Computed values

bare Ru(0001) surface, reaction Hacac → acac* + H* (by O-H scission; Hacac = acetylacetone (enol)), cell footprint 1.01 nm², gas pressure set to 10 Pa by transition-state theory on rev-vdW-DF2//r2SCAN+rVV10 (remark: this method missed its lab check on sticking probabilities; with estimated vibrations) => common logarithm of the forward reaction rate coefficient (per second, from the adsorbed state) at 250 °C 4.7
CH<sub>3</sub>Cl adsorbate on RuAl(100), Al-terminated by optB88-vdW//rev-vdW-DF2 (remark: the same calculation in rev-vdW-DF2 missed its lab check) => adsorption energy E<sub>ads</sub> (negative = bound) -0.40 eV, ΔE<sub>f</sub> (vs. CH<sub>4</sub>(g), HCl(g), H<sub>2</sub>(g)) 0.42 eV